Formula & Symmetry & System & Theory & Result \\
\hline
Ta3W3B4 & Cm & - & r2SCAN+rVV10 & D(E) averaged from about 0.4 eV below to about 0.4 eV above E_F 0.301 states/eV per atom \\
La2Au7Al3 & P2/m & - & hybrid DFT (HSE06) & D(E) averaged from about 0.4 eV below to about 0.4 eV above E_F 0.381 states/eV per atom \\
Zn3Al2Si3N8 & Pm & - & hybrid DFT (HSE06) & D(E) averaged from about 0.4 eV below to about 0.4 eV above E_F 0.074 states/eV per atom \\
Y4NiPd15P8 & C2 & - & DFT-PBEsol & D(E) averaged from about 0.4 eV below to about 0.4 eV above E_F 0.422 states/eV per atom \\
W3AgRh8 & P-1 & middle pair & hybrid DFT (HSE06) & D(E) averaged from about 0.4 eV below to about 0.4 eV above E_F 0.480 states/eV per atom \\
Sr2ZnIn2 & C2/m & Mg_Zn center, sublattice concentration 1/6 & DFT-PBEsol & D(E) averaged from about 0.4 eV below to about 0.4 eV above E_F 0.680 states/eV per atom \\
Sc4As2SeS & P2/m & Va_Sc^{0} center (next to 3 As, 2 S and 1 Se), simulation box of 32 atoms & DFT-PBEsol & D(E) averaged from about 0.4 eV below to about 0.4 eV above E_F 0.303 states/eV per atom \\
Ti3CuGa3 & C2/m & - & vdW-DF3-opt1 & D(E) averaged from about 0.4 eV below to about 0.4 eV above E_F 0.751 states/eV per atom \\
CrPd3 & Fmmm & - & HSEsol & D(E) averaged from about 0.4 eV below to about 0.4 eV above E_F 0.650 states/eV per atom; spin polarization near the Fermi level -11.16 %; largest single-site spin moment (m_max) 3.667 μ_B \\
GaAl6P3As4 & P-1 & P_As^{0} center (next to 5 Al and 1 Ga), simulation box of 28 atoms & v2-sregTM & D(E) averaged from about 0.4 eV below to about 0.4 eV above E_F 0.346 states/eV per atom \\
TaMoRuRh5 & Amm2 & - & DFT (r2SCAN) & D(E) averaged from about 0.4 eV below to about 0.4 eV above E_F 0.623 states/eV per atom \\
L12 VRh3 & - & Cr_Rh center, sublattice concentration 1/24 & vdW-DF-cx & D(E) averaged from about 0.4 eV below to about 0.4 eV above E_F 0.787 states/eV per atom; spin polarization near the Fermi level -1.29 %; M_tot per cell 1.479 μ_B; largest single-site spin moment (m_max) 1.669 μ_B \\